PBEsol gives germanium atoms randomly occupying aluminum lattice sites in cubic AlNi (Pm-3m, no. 221) (defect-to-lattice-site ratio 6.1:100, corresponding to 12% of the aluminum positions) a typical nearest-neighbour Ge–Ge separation of 3.68 angstrom, a typical nearest-neighbor distance from Ge to Al of 2.86 angstrom, a typical nearest-neighbor distance from Ge to Ni of 2.44 angstrom, a typical nearest-neighbour Al–Al separation of 2.84 angstrom, a typical nearest-neighbor distance from Al to Ni of 2.47 angstrom and a typical nearest-neighbour Ni–Ni separation of 2.84 angstrom.